| formula | space group | method | result | experimental value |
|---|---|---|---|---|
| Al₁₆SiAs₁₅ | I-43m | r2SCAN | mean linear thermal expansion at 300 K in the full quasi-harmonic approximation by r2SCAN 4.6 10⁻⁶/K; share of the positive part of the expansion at 300 K that modes with a negative Grüneisen parameter cancel, by r2SCAN 23 % | - |
| L12 CrNi3 | Pm-3m | r2SCAN | mean linear thermal expansion at 300 K in the full quasi-harmonic approximation by r2SCAN 12.2 10⁻⁶/K; share of the positive part of the expansion at 300 K that modes with a negative Grüneisen parameter cancel, by r2SCAN 0.00 %; product of Young's modulus and the square of r2SCAN's mean linear expansion at 300 K 31.4 J/(m³ K²) | - |
| HfTa₃O₆ | R-3 | r2SCAN | mean linear thermal expansion at 300 K in the full quasi-harmonic approximation by r2SCAN 3.4 10⁻⁶/K; share of the positive part of the expansion at 300 K that modes with a negative Grüneisen parameter cancel, by r2SCAN 10 %; ratio of the lattice thermal conductivity to the linear expansion at 300 K in r2SCAN 3.82 MW/m | - |
| MnCrSe₂ | C2/m | r2SCAN | mean linear thermal expansion at 300 K in the full quasi-harmonic approximation by r2SCAN 23.2 10⁻⁶/K; share of the positive part of the expansion at 300 K that modes with a negative Grüneisen parameter cancel, by r2SCAN 0.00 % | - |
| LaSbSiO6 | P312 | r2SCAN | mean linear thermal expansion at 300 K in the full quasi-harmonic approximation by r2SCAN 3.8 10⁻⁶/K; share of the positive part of the expansion at 300 K that modes with a negative Grüneisen parameter cancel, by r2SCAN 12 %; ratio of the lattice thermal conductivity to the linear expansion at 300 K in r2SCAN 2.32 MW/m | - |
| Be₄SiO₆ | C222 | r2SCAN | mean linear thermal expansion at 300 K in the full quasi-harmonic approximation by r2SCAN 4.8 10⁻⁶/K; share of the positive part of the expansion at 300 K that modes with a negative Grüneisen parameter cancel, by r2SCAN 0.00 %; ratio of the lattice thermal conductivity to the linear expansion at 300 K in r2SCAN 18.78 MW/m | - |
| HfNb₃O₆ | R-3 | r2SCAN | mean linear thermal expansion at 300 K in the full quasi-harmonic approximation by r2SCAN 3.6 10⁻⁶/K; share of the positive part of the expansion at 300 K that modes with a negative Grüneisen parameter cancel, by r2SCAN 4 % | - |
| Zn₃BeSi₂O₈ | R3 | r2SCAN | mean linear thermal expansion at 300 K in the full quasi-harmonic approximation by r2SCAN 1.8 10⁻⁶/K; share of the positive part of the expansion at 300 K that modes with a negative Grüneisen parameter cancel, by r2SCAN 44 %; lowest thermal expansion in any direction at 300 K by r2SCAN 1.4 10⁻⁶/K; highest thermal expansion in any direction at 300 K by r2SCAN 2.5 10⁻⁶/K | - |
| Zr2NbAl | Cmcm | r2SCAN | mean linear thermal expansion at 300 K in the full quasi-harmonic approximation by r2SCAN 8.4 10⁻⁶/K; share of the positive part of the expansion at 300 K that modes with a negative Grüneisen parameter cancel, by r2SCAN 0.00 %; mismatch between 8 × 10⁻⁶/K and the mean linear thermal expansion from 300 to 1000 K by r2SCAN 0.8 10⁻⁶/K | - |
| NbO2 | P21/c | r2SCAN | mean linear thermal expansion at 300 K in the full quasi-harmonic approximation by r2SCAN 3.5 10⁻⁶/K; share of the positive part of the expansion at 300 K that modes with a negative Grüneisen parameter cancel, by r2SCAN 13 %; ratio of the lattice thermal conductivity to the linear expansion at 300 K in r2SCAN 2.65 MW/m | - |
| FeB-type manganese monoboride | Pnma | r2SCAN | mean linear thermal expansion at 300 K in the full quasi-harmonic approximation by r2SCAN 7.2 10⁻⁶/K; share of the positive part of the expansion at 300 K that modes with a negative Grüneisen parameter cancel, by r2SCAN 0.00 % | - |
| sillimanite (Al2SiO5) | Pnma | r2SCAN | mean linear thermal expansion at 300 K in the full quasi-harmonic approximation by r2SCAN 3.0 10⁻⁶/K; share of the positive part of the expansion at 300 K that modes with a negative Grüneisen parameter cancel, by r2SCAN 14 %; ratio of the lattice thermal conductivity to the linear expansion at 300 K in r2SCAN 6.29 MW/m | linear thermal expansion coefficient = 4.6 10⁻⁶/K (sillimanite, 298 to 873 K) |
| LaAgO₂ | R-3m | r2SCAN | mean linear thermal expansion at 300 K in the full quasi-harmonic approximation by r2SCAN 2.6 10⁻⁶/K; share of the positive part of the expansion at 300 K that modes with a negative Grüneisen parameter cancel, by r2SCAN 60 % | - |
| AuScO₂ | R-3m | r2SCAN | mean linear thermal expansion at 300 K in the full quasi-harmonic approximation by r2SCAN 5.8 10⁻⁶/K; share of the positive part of the expansion at 300 K that modes with a negative Grüneisen parameter cancel, by r2SCAN 12 %; ratio of the lattice thermal conductivity to the linear expansion at 300 K in r2SCAN 3.13 MW/m | - |
| CoBO₃ | R-3c | r2SCAN | mean linear thermal expansion at 300 K in the full quasi-harmonic approximation by r2SCAN 5.1 10⁻⁶/K; share of the positive part of the expansion at 300 K that modes with a negative Grüneisen parameter cancel, by r2SCAN 0.00 %; ratio of the lattice thermal conductivity to the linear expansion at 300 K in r2SCAN 13.58 MW/m | - |
| PtHfO4 | Imma | r2SCAN | mean linear thermal expansion at 300 K in the full quasi-harmonic approximation by r2SCAN 2.6 10⁻⁶/K; share of the positive part of the expansion at 300 K that modes with a negative Grüneisen parameter cancel, by r2SCAN 26 %; ratio of the lattice thermal conductivity to the linear expansion at 300 K in r2SCAN 8.74 MW/m | - |